Calculated properties

- InCdNaS3 (Cm, no. 8): hybrid DFT (HSE06) crystallographic density Dx 3.615 g/cc, average nearest-neighbor distance ⟨dNN⟩ 2.501 angstrom, lattice parameter along the a axis 14.05 angstrom, lattice parameter b 4.099 angstrom, unit-cell edge length c 6.143 angstrom, β angle of the conventional unit cell 115.9 degrees
- Ba3GeO (Pm-3m, no. 221): SevenNet-l3i5 (machine-learned potential) Poisson's ratio νH in the Hill approximation 0.318, longitudinal wave velocity of the polycrystalline aggregate 3.400 km/s, transverse sound velocity vt of the polycrystalline aggregate 1.757 km/s, Debye temperature (elastic) 183.2 K
- RhPtV10 (Pmmm, no. 47), 1/1 superlattice: r2SCAN+SOC DOS within ~0.4 eV of EF 0.799 states/eV per atom
- TiZrSe2S2 (Pm, no. 6), 1/1 superlattice: HSE06+D3(BJ) calculated energy band gap 0.65 eV
- Sn2Zr2S4Se3Te (P3m1, no. 156), 2/2 superlattice: rev-vdW-DF2 enthalpy of formation -0.93 eV per atom
- Zr2Rh (I4/mmm): PBEsol+SOC DOS within ~0.4 eV of EF 0.846 states/eV per atom
- LaAgO3 (Ama2): DFT (PBEsol) volume per atom 14.6 Å³ per atom
- titanium (Ti) (P6/mmm, no. 191): DFT (r2SCAN) DOS within ~0.4 eV of EF 1.022 states/eV per atom
- AlTi2O (P6_3/mmc, no. 194): PBEsol+DMFT calculated energy band gap 0.00 eV
- LiBSe2 (I-42d, no. 122): RPA@r2SCAN enthalpy of formation -0.71 eV per atom
- Ga2InAuLa (Imm2, no. 44): DFT (PBEsol) enthalpy of formation -0.63 eV per atom
- NbS2H, two-dimensional structure, bilayer, parallel stacking, S over S: r2SCAN+D3(BJ) IP 6.67 eV